DFT results

orthorhombic MgAlInTe<sub>4</sub> [Ama2] was studied in PET-OMAD-S (machine-learned potential), where its formation energy equals -0.46 eV per atom. Within BEEF-vdW, tetragonal Ta<sub>4</sub>PtNi [P4/mcc] (remark: doubtful: it includes the strain energy of another functional's geometry) is found to have a formation energy of -0.27 eV per atom. Within LDA, cubic V<sub>12</sub>Mo<sub>2</sub>SiGe [Fm-3] (remark: doubtful: it includes the strain energy of another functional's geometry) is found to have a formation energy of -0.20 eV per atom. Within PBEsol, LiAg3Cl4 [I-42m] is found to have a formation energy of -0.77 eV per atom. Mo2VSnS8 [Imm2] was studied in LDA (remark: doubtful: it includes the strain energy of another functional's geometry), where its formation energy equals -0.75 eV per atom. Within MACE-MPA-0+D3(BJ) (machine-learned potential), rhombohedral SnLaBiPbO<sub>6</sub> [R3] is found to have a formation energy of -2.07 eV per atom. orthorhombic Au<sub>6</sub>Sn<sub>3</sub>Bi [Cmc2<sub>1</sub>] was studied in HSE06 (remark: doubtful: it includes the strain energy of another functional's geometry), where its formation energy equals 0.00 eV per atom. monoclinic NbV<sub>2</sub>Cr<sub>21</sub> [C2/m] was studied in PBEsol, where its formation energy equals 0.00 eV per atom. tetragonal K<sub>2</sub>MgGeSe<sub>4</sub> [I-42m] was studied in r²SCAN, where its formation energy equals -1.14 eV per atom. Within SevenNet-l3i5 (machine-learned potential), CoPt [I41/amd] is found to have a formation energy of -0.09 eV per atom. Experiment gives CoPt (P4/mmm) a formation enthalpy of -26.8 kJ/mol, or -0.139 eV/atom (ordered). Ti2Ta5 [I4/mmm] was studied in HSE06 (remark: doubtful: it includes the strain energy of another functional's geometry), where its formation energy equals 0.07 eV per atom. Within rev-vdW-DF2, rhombohedral ScIn<sub>2</sub>Se<sub>4</sub> [R-3m] is found to have a formation energy of -0.86 eV per atom. Within r2SCAN+D3(BJ)-ATM, YSc3Al4N8 [Cm] is found to have a formation energy of -1.66 eV per atom. Within PBEsol, Li3NbO4 [I-43m] is found to have a formation energy of -2.48 eV per atom. LaSe2 [P21/c] was studied in LDA (remark: doubtful: it includes the strain energy of another functional's geometry), where its formation energy equals -1.77 eV per atom. tetragonal Sc<sub>4</sub>In<sub>2</sub>O [I4/mmm] was studied in HSE06 (remark: doubtful: it includes the strain energy of another functional's geometry), where its formation energy equals -1.22 eV per atom. cubic Ni<sub>2</sub>SnO<sub>4</sub> [Fd-3m] was studied in r²SCAN, where its formation energy equals -1.43 eV per atom. monoclinic InGa<sub>2</sub>AlO<sub>6</sub> [C2/c] was studied in r2SCAN+rVV10 (remark: doubtful: it includes the strain energy of another functional's geometry), where its formation energy equals -2.35 eV per atom. Within PBEsol, monoclinic Cs<sub>2</sub>Rb<sub>2</sub>AgAuP<sub>2</sub> [C2] is found to have a formation energy of -0.38 eV per atom. Al3GaN3P [Pm] was studied in r²SCAN, where its formation energy equals -1.00 eV per atom. Within HSE06, orthorhombic ZrNbTaAu<sub>2</sub> [Cmcm] is found to have a formation energy of -0.28 eV per atom. La4BBrCl4 [C2/m] was studied in HSE06 (remark: doubtful: it includes the strain energy of another functional's geometry), where its formation energy equals -1.83 eV per atom. Within TM, orthorhombic Bi<sub>2</sub>Te<sub>3</sub> [Pnma] (remark: doubtful: it includes the strain energy of another functional's geometry) is found to have a formation energy of -0.22 eV per atom. In the lab, Bi2Te3 (R-3m) shows a formation enthalpy of -78.24 kJ/mol (298 K). trigonal SnBiSe [P3m1] was studied in LDA (remark: doubtful: it includes the strain energy of another functional's geometry), where its formation energy equals -0.23 eV per atom. tetragonal MgSc<sub>2</sub>Sn<sub>2</sub> [P4/mbm] was studied in PET-OMat-S (machine-learned potential), where its formation energy equals -0.50 eV per atom. tetragonal ordered InP<sub>0.5</sub>Sb<sub>0.5</sub> [I-42d] was studied in GAM, where its formation energy equals -0.03 eV per atom. Within r2SCAN-L, monoclinic Pd<sub>4</sub>AuSn [C2/m] (remark: doubtful: it includes the strain energy of another functional's geometry) is found to have a formation energy of -0.31 eV per atom. Sc6Zn5Sn [Cmmm] was studied in LDA (remark: doubtful: it includes the strain energy of another functional's geometry), where its formation energy equals -0.45 eV per atom. orthorhombic B<sub>8</sub>N<sub>3</sub>P<sub>4</sub>As [Pmm2] was studied in MACE-MPA-0 (machine-learned potential), where its formation energy equals -0.23 eV per atom. Within HSE06, Ir3Si [I4/mcm] (remark: doubtful: it includes the strain energy of another functional's geometry) is found to have a formation energy of -0.51 eV per atom. In experiments on Ir3Si (I4/mcm), the formation enthalpy is -36.7 kcal/mol (298 K). Within SevenNet-0 (machine-learned potential), orthorhombic ZrTi<sub>2</sub>MoZn<sub>2</sub> [Cmmm] is found to have a formation energy of -0.23 eV per atom. chalcopyrite MgGeAs<sub>2</sub> was studied in LAK (remark: doubtful: it includes the strain energy of another functional's geometry), where its formation energy equals -0.34 eV per atom.